WC-type molybdenum mononitride in P-6m2, #187 was studied in vdW-DF-cx, where its lowest optical phonon at the zone centre (negative if imaginary) equals 507.6 cm⁻¹.
Y<sub>2</sub>ScInN<sub>4</sub> in I4/mmm, #139 ((110) biaxial strain, ε<sub>∥</sub> = +2%, ε<sub>⊥</sub> = 0) was studied in PET-OMAD-S+D3(BJ) (machine-learned potential), where its lowest optical phonon at the zone centre (negative if imaginary) equals 87.06 cm⁻¹.
half-Heusler yttrium platinum bismuthide was studied in PW91, where its lowest optical phonon at the zone centre (negative if imaginary) equals 108.3 cm⁻¹.
Within DFT-PBEsol, ordered Mg<sub>0.5</sub>Zn<sub>0.5</sub>O in P3m1, #156 ((0001) in-plane biaxial strain of +0.5%) is found to have a lowest optical phonon at the zone centre (negative if imaginary) of 131.7 cm⁻¹ and a mean electronic relative permittivity of 3.815.
titanium aluminide in P-6m2, #187 ((0001) in-plane biaxial strain of +2%) was studied in PET-OMat-S (machine-learned potential), where its lowest optical phonon at the zone centre (negative if imaginary) equals 176.4 cm⁻¹.
PbGeBi2 in R3m was studied in PET-MAD-S 1.6 (machine-learned potential) (remark: doubtful: it relaxed to a cell whose proportions differ from the given one's by over 8%), where its lowest optical phonon at the zone centre (negative if imaginary) equals 32.57 cm⁻¹.
Within DFT-PBEsol, ordered In<sub>0.5</sub>Al<sub>0.5</sub>N in P3m1, #156 (under uniaxial strain of +0.75% in the [0001] direction) is found to have a lowest optical phonon at the zone centre (negative if imaginary) of 142.6 cm⁻¹.
cadmium chromium sulfide thiospinel was studied in DFT-PBEsol, where its lowest optical phonon at the zone centre (negative if imaginary) equals 95.35 cm⁻¹.
Ge<sub>2</sub>CO<sub>2</sub> in I-4m2, #119 ((001) in-plane biaxial strain of +1%) was studied in PBE+D3, where its lowest optical phonon at the zone centre (negative if imaginary) equals 168.5 cm⁻¹.
high quartz (silica) ((0001) biaxial strain, ε<sub>∥</sub> = +4.5%, ε<sub>⊥</sub> = 0) was studied in PET-OMat-S (machine-learned potential), where its lowest optical phonon at the zone centre (negative if imaginary) equals 124.5 cm⁻¹.
Within PET-OMAD-S (machine-learned potential), α-cadmium sulphate in Pmn2<sub>1</sub>, #31 ((001) in-plane biaxial strain of +3%) is found to have a lowest optical phonon at the zone centre (negative if imaginary) of 63.72 cm⁻¹.
ZrVN<sub>2</sub> in P-3m1, #164 ((0001) in-plane biaxial strain of -3%) was studied in DFT-PBEsol, where its lowest optical phonon at the zone centre (negative if imaginary) equals 195.0 cm⁻¹.
1T-HfS2 in P-3m1 (-1% biaxial strain in the (0001) plane) was studied in PET-MAD-S 1.6+D3(BJ) (machine-learned potential), where its lowest optical phonon at the zone centre (negative if imaginary) equals 171.4 cm⁻¹.
hexagonal La2O3 in P-3m1 (+3% biaxial strain in the (0001) plane) was studied in PET-OMat-S+D3(BJ) (machine-learned potential), where its lowest optical phonon at the zone centre (negative if imaginary) equals 101.6 cm⁻¹.
Mo2S3Se in P3m1 was studied in PBE+D3(BJ), where its lowest optical phonon at the zone centre (negative if imaginary) equals 34.71 cm⁻¹, its mean electronic relative permittivity equals 13.28 and its long-wavelength refractive index (mean over directions) equals 3.644.
Within DFT-PBEsol, LaRu<sub>2</sub>Ge<sub>2</sub> in I4/mmm, #139 ((110) in-plane biaxial strain of +2%) is found to have a lowest optical phonon at the zone centre (negative if imaginary) of 95.51 cm⁻¹.
Y2O2Te in I4/mmm (+1% biaxial strain in the (001) plane) was studied in DFT-PBEsol, where its lowest optical phonon at the zone centre (negative if imaginary) equals 66.90 cm⁻¹, its mean electronic relative permittivity equals 7.379, its long-wavelength refractive index (mean over directions) equals 2.716 and its birefringence (extraordinary less ordinary index) equals -0.422.
Within DFT-PBEsol, LaB<sub>2</sub> in P6/mmm, #191 ((11-20) in-plane biaxial strain of -1.5%) is found to have a lowest optical phonon at the zone centre (negative if imaginary) of 299.8 cm⁻¹.
Within DFT-PBEsol, NbAs in I41md (remark: doubtful: the k-mesh, or the interpolation on it, may be too coarse) is found to have a lowest optical phonon at the zone centre (negative if imaginary) of 148.6 cm⁻¹.
Within PET-OMat-S (machine-learned potential), CoMnTe<sub>2</sub> in P-3m1, #164 is found to have a lowest optical phonon at the zone centre (negative if imaginary) of 122.4 cm⁻¹.
Within DFT-PBEsol, Nb2O5 in Pmmn (+1% uniaxial strain along [001]) is found to have a lowest optical phonon at the zone centre (negative if imaginary) of 38.38 cm⁻¹.
AgAu<sub>3</sub> in Pm-3m, #221 (lattice parameters set to CuAu<sub>3</sub> values) was studied in WC, where its lowest optical phonon at the zone centre (negative if imaginary) equals 117.3 cm⁻¹.
Hf<sub>3</sub>Co<sub>3</sub>Ge<sub>2</sub>Si in P-6, #174 was studied in SevenNet-l3i5 (machine-learned potential), where its lowest optical phonon at the zone centre (negative if imaginary) equals 73.58 cm⁻¹.
aluminum arsenate in I-4, #82 was studied in MACE-MPA-0 (machine-learned potential), where its lowest optical phonon at the zone centre (negative if imaginary) equals 122.3 cm⁻¹.
Ge2Y2O5 in P-3m1 was studied in rVV10, where its lowest optical phonon at the zone centre (negative if imaginary) equals -184.0 cm⁻¹.
indium monosulfide in C2/m, #12 ((001) in-plane biaxial strain of +1%) was studied in r²SCAN+rVV10, where its lowest optical phonon at the zone centre (negative if imaginary) equals 60.07 cm⁻¹.
CuAu-ordered GaP<sub>0.5</sub>As<sub>0.5</sub> was studied in DFT-PBE, where its lowest optical phonon at the zone centre (negative if imaginary) equals 85.33 cm⁻¹.
wurtzite InP in P63mc (at 1.5 GPa) was studied in PET-MAD-S 1.6 (machine-learned potential), where its lowest optical phonon at the zone centre (negative if imaginary) equals 51.66 cm⁻¹.
Ge3Si3N8 in P-6 (+2% biaxial strain in the (0001) plane, other dimensions held) was studied in DFT-PBE, where its lowest optical phonon at the zone centre (negative if imaginary) equals 137.9 cm⁻¹.
marcasite-type RuAs2 in Pnnm (+1.5% uniaxial strain along [010]) was studied in RPBE, where its lowest optical phonon at the zone centre (negative if imaginary) equals 123.5 cm⁻¹.
A 2D slab of Sb<sub>2</sub>Se<sub>2</sub>Te (under an in-plane biaxial strain of +4.5%) was studied in DFT-PBE, where its lowest optical phonon at the zone centre (negative if imaginary) equals 30.66 cm⁻¹.
Within MACE-MPA-0 (machine-learned potential), Ta<sub>3</sub>WC<sub>4</sub> in Pm-3m, #221 is found to have a lowest optical phonon at the zone centre (negative if imaginary) of 41.85 cm⁻¹.